crystal & case & functional & remark & quadrupole coupling C_Q of ⁶⁷Zn [MHz] \\
\hline
amorphous InGaZnO4 & Zn atom (bonded to 5 O; 2.54 Å from the defect) at an O vacancy holding two H (charge 0; as two H on metals; the missing O was bonded to 3 In and 1 Ga; nearest metals Ga at 1.7 Å, In at 2.1 Å, In at 2.3 Å, In at 2.6 Å and Zn at 3.4 Å) & LAK on r2SCAN geometries & such values missed their lab check; a learned potential made the glass & 5.4 \\